First-principles data

With RPA+rSE@PBEsol//r2SCAN+rVV10, we obtain for SiH4 adsorbed on dried amorphous SiO2, with strained, exposed Si and 1.4 free OH per nm² (coverage 0.69 per nm², intact) (remark: not checked against measurements; one small patch, and a learned potential made the glass; the surface is metastable, as it has a lower form; at best metastable, as a reacted form is lower in r2SCAN+rVV10) an adsorption energy (negative if bound) of -0.26 eV.
Calculations on an In atom (bonded to 6 O at 2.06 to 2.36 Å) in low-density amorphous InGaZnO4 (4.75 g/cm³) (defect-free quenched configuration #3) with r2SCAN with semicore states (remark: such values missed their lab check, which had only other elements; a learned potential made the glass) yield a quadrupole coupling C_Q of ¹¹⁵In of -213 MHz.
With optB88-vdW//rev-vdW-DF2, we obtain for the reaction Ru(CH2CHCHCH2)(PhEt)(g) + 16 O2(g) → Ru(s) + 12 CO2(g) + 8 H2O(g) (PhEt: ethylbenzene) (remark: this method missed its lab check, putting depositions too far uphill) an electronic reaction energy of -66.88 eV, a reaction free energy with each gas at 1 bar (200 °C) of -68.22 eV, a reaction free energy with each gas at 1 bar (300 °C) of -68.59 eV and a reaction free energy with each gas at 1 bar (400 °C) of -68.96 eV.